Computed values

Calculations on Sb2Al3P5 (I-4m2) (at 3 GPa) with HISS yield a density of states within about 0.2 eV of the Fermi level of 0.102 states/eV per atom. Calculations on Y₅C (R3̄m) with r²SCAN+D3(BJ) yield a density of states within about 0.2 eV of the Fermi level of 1.097 states/eV per atom. With HSE06, we obtain for Nb₂Co (I4/mcm) (+3% biaxial strain in the (110) plane, other dimensions held) a density of states within about 0.2 eV of the Fermi level of 0.667 states/eV per atom, an energy relative to the unstrained cell of 36.01 meV/atom and a mean in-plane stress, positive in tension of 11.78 GPa. With AM05, we obtain for Y₅RuAl₄ (P4/mmm) (on the lattice of Sc5RuAl4) a density of states within about 0.2 eV of the Fermi level of 0.280 states/eV per atom. Calculations on MgNbPt₂ (P4/mmm) with r²SCAN-L (remark: doubtful) yield a density of states within about 0.2 eV of the Fermi level of 0.435 states/eV per atom and a mean Fermi velocity of 5.538 10⁵ m/s. With r²SCAN, we obtain for C15 NbCr₂ (Fd3̄m) (+1.6% uniaxial strain along [001]) a density of states within about 0.2 eV of the Fermi level of 0.996 states/eV per atom, an energy relative to the unstrained cell of 1.610 meV/atom and a uniaxial stress, positive in tension of 2.508 GPa. With PBEsol+D3, we obtain for Au₃Cu₅ (Cmmm) (at 6 GPa) a density of states within about 0.2 eV of the Fermi level of 0.264 states/eV per atom. Calculations on Pt₅Sn (P6̄2m) with LDA yield a density of states within about 0.2 eV of the Fermi level of 0.819 states/eV per atom. With rSCAN, we obtain for ScAlSi (Cmcm) a density of states within about 0.2 eV of the Fermi level of 0.291 states/eV per atom. With WC, we obtain for NbTa₂Mo₅ (I4/mmm) a density of states within about 0.2 eV of the Fermi level of 0.506 states/eV per atom. Calculations on YTiPt4Al2 (P-6m2) with PBEsol yield a density of states within about 0.2 eV of the Fermi level of 0.670 states/eV per atom, a shear modulus (Hill average) of 45.60 GPa, a Young's modulus (Hill average) of 125.1 GPa, an elastic constant C11 of 250.6 GPa, an elastic constant C12 of 146.2 GPa and an elastic constant C13 of 110.3 GPa. With BLYP, we obtain for SrCu2In2 (I4/mmm) (on the lattice of SrIr2In2) a density of states within about 0.2 eV of the Fermi level of 0.541 states/eV per atom. With r²SCAN+D3(BJ), we obtain for Hf₄ZnP (I422) a density of states within about 0.2 eV of the Fermi level of 0.743 states/eV per atom. Calculations on LaYHgZn (F4̄3m) with AM05 yield a density of states within about 0.2 eV of the Fermi level of 1.237 states/eV per atom and a mean Fermi velocity of 2.447 10⁵ m/s. With HSE06, we obtain for TiNb₂TaC₄ (Pmmm) a density of states within about 0.2 eV of the Fermi level of 0.298 states/eV per atom. Calculations on SrAg₂PbS₄ (I4̄2m) (-0.75% uniaxial strain along [100]) with r²SCAN yield a density of states within about 0.2 eV of the Fermi level of 0.555 states/eV per atom, an energy relative to the unstrained cell of 0.334 meV/atom and a uniaxial stress, positive in tension of -0.640 GPa.